Crystal; System; Method; Remark; Surface–adsorbate Ru–Hf bond length [Å]
bare Ru(0001); "surface Ru atom (bonded to 9 Ru, and to Hf of the adsorbate; level with the adsorbate-free surface's top heavy atom) beside intact adsorbed HfCp2Cl2, coverage 0.99 per nm²"; r2SCAN+rVV10; partly dissociated, with a bond stretched by over 18%; 2.58